Simulation summary

crystal; symmetry; method; result
hexagonal HfAu2Zn3; P6/mmm; r2SCAN; "reflectance (450 nm) 47 %; reflectance (550 nm) 50 %; reflectance (633 nm) 56 %; reflectance (650 nm) 57 %"
tetragonal CuAl2S4; I-42m; r2SCAN; "width of hyperbolic range 0.21 eV; mean interband ε2 from 800 to 2500 nm 3.5"
Co3NbO8; Cc; r²SCAN+U; magnetic moment 0.00 μB per atom
orthorhombic CsBaZnF6; Imma; r2SCAN; calculated least direct gap 0.41 eV
orthorhombic CaIrGaAl; Cmc21; r2SCAN; "electrons per atom (filled shells, Ir 5d) 8.3; band centre from the Fermi level (filled shells, Ir 5d) -2.78 eV; electrons per atom (filled shells, Ga 4s) 1.2; band centre from the Fermi level (filled shells, Ga 4s) -6.64 eV; electrons per atom (filled shells, Ga 4p) 2.4; band centre from the Fermi level (filled shells, Ga 4p) -3.03 eV"
RbCdMnCl5; C2/c; HSE06; sizes of the largest moments within atomic spheres (Mn) 4.34 μB
hexagonal Nd2Mn3Cu9P7; P-6; r2SCAN; "elastic constant (C11) 199 GPa; elastic constant (C12) 74.3 GPa; elastic constant (C13) 72.1 GPa; elastic constant (C33) 210 GPa; elastic constant (C44) 52.6 GPa"
orthorhombic Ag6SnTe4; Fmm2; r²SCAN+rVV10; "sunlight absorbed by an opaque piece 56 %; daylight through a 10 nm film 25 %; width of hyperbolic range 0.00 eV; mean interband ε2 from 800 to 2500 nm 5.6"
tetragonal lithium hexafluoroiridate(IV); P42/mnm; r2SCAN; "electron density of states mass 17 m_e; effective density of conduction states at 300 K 1.8e+21 per cm³; distance to the next conduction band of its spin 0.00 eV; distance to the conduction bottom of the other spin 2.67 eV; hole mass 8.3 m_e; hole density of states mass 7.9 m_e"
Rb2KAg3As2; R-3m; r²SCAN+rVV10 shifted to the HSE06 gap; "calculated onset above band gap 0.03 eV; onset of direct absorption at 10 per μm 2.40 eV; direct absorption at 589 nm 4.7 per μm; efficiency of an ideal solar cell 0.5 μm thick by direct absorption 23.6 %"
Sr3ZnSn2; Pnma; r2SCAN; "nearest neighbours (Zn–Sn) 2.76 Å; nearest neighbours (Sr–Zn) 3.30 Å"
orthorhombic MnIn2Cl4; Pbam; r²SCAN+U+rVV10; volume 26.3 Å³ per atom
monoclinic Ba2MnO3; C2/c; r2SCAN; "Neel temperature 70 K; mean field temperature 567 K; Curie Weiss temperature -580 K; magnon bandwidth 59 meV; fastest magnon speed 26 km/s"
rhombohedral K3In3RuO8; R-3m; r2SCAN; "electron density of states mass 10 m_e; effective density of conduction states at 300 K 7.9e+20 per cm³; distance to the next conduction band of its spin 0.00 eV; distance to the conduction bottom of the other spin 1.11 eV; hole mass 9.7 m_e; hole density of states mass 11 m_e"
Rb2MnH6; Fm-3m; r²SCAN shifted to the HSE06 gap; "onset of direct absorption at 10 per μm 4.58 eV; direct absorption at 589 nm 0.00 per μm; efficiency of an ideal solar cell 0.5 μm thick by direct absorption 0.0 %"
rhombohedral K4NdDy3Te8; R-3m; r²SCAN+rVV10; "electron density of states mass 1.1 m_e; effective density of conduction states at 300 K 3e+19 per cm³; distance to the next conduction band 0.00 eV; hole mass 0.51 m_e; hole density of states mass 1.0 m_e; effective density of valence states at 300 K 2.5e+19 per cm³"